First-principles data

Formula; Symmetry; Case; Functional; Result; lab value
CsCl-type AlRu; -; -; PBE; elastic stiffness constant C44 127.5 GPa; -
CaO₄PbV; I4mm; -; PET-OMat-S (machine-learned potential); elastic stiffness constant C44 28.25 GPa; -
Cu; Fm3̄m; -; PBEsol; "elastic stiffness constant C44 91.79 GPa; VRH Poisson's ratio 0.342; isotropic aggregate V_P 5.142 km s⁻¹; polycrystalline transverse sound velocity 2.519 km s⁻¹; Debye temperature Θ_D from the average sound velocity 373.9 K"; C44 = 75.4 GPa (cubic, single crystal, 298 K), Poisson's ratio = 0.343 (A1 (fcc)), longitudinal speed of sound = 4660 m/s (sheet, grade M-1, acoustic wave velocities), transverse speed of sound = 2320 m/s, or 2.32 km/s (A1 (fcc)), Debye temperature = 315 K (3-layer polytype, calorimetric, Debye curve matched to heat capacity at half of 3R)
Fe2Pd3Ag3; P4mm; -; SevenNet-l3i5 (machine-learned potential); elastic stiffness constant C44 49.86 GPa; -
GaO₄RbSi; P6₃; -; MACE-MPA-0 (machine-learned potential); "elastic stiffness constant C44 30.57 GPa; VRH Poisson's ratio 0.259; isotropic aggregate V_P 5.452 km s⁻¹; polycrystalline transverse sound velocity 3.109 km s⁻¹; Debye temperature Θ_D from the average sound velocity 406.6 K"; -
C₃Hf₂Ti; P3̄m1; -; PET-MAD-S 1.6 (machine-learned potential); "elastic stiffness constant C44 185.6 GPa; VRH Poisson's ratio 0.184; isotropic aggregate V_P 6.643 km s⁻¹; polycrystalline transverse sound velocity 4.133 km s⁻¹; Debye temperature Θ_D from the average sound velocity 596.5 K"; -
ordered Sc₀.₅In₀.₂₅Al₀.₂₅N; P4/mmm; -; PET-OMAD-S (machine-learned potential); elastic stiffness constant C44 132.0 GPa; -
MgSnO2; P-6m2; on the lattice of MgZnO2; PBE; elastic stiffness constant C44 12.84 GPa; -
PbS₅Sn₄; I4/mmm; -; PET-OMAD-S (machine-learned potential); "elastic stiffness constant C44 11.22 GPa; VRH Poisson's ratio 0.315; isotropic aggregate V_P 4.001 km s⁻¹; polycrystalline transverse sound velocity 2.079 km s⁻¹; Debye temperature Θ_D from the average sound velocity 240.0 K"; -
Heusler AgAuZn₂; -; -; PBEsol; "elastic stiffness constant C44 64.41 GPa; VRH Poisson's ratio 0.405"; -
BiSbTe₃; R3m; -; LDA; elastic stiffness constant C44 42.99 GPa; -
In₂LiPd; Fm3̄m; -; PBE; "elastic stiffness constant C44 47.24 GPa; VRH Poisson's ratio 0.330; isotropic aggregate V_P 3.633 km s⁻¹; polycrystalline transverse sound velocity 1.830 km s⁻¹; Debye temperature Θ_D from the average sound velocity 232.0 K"; -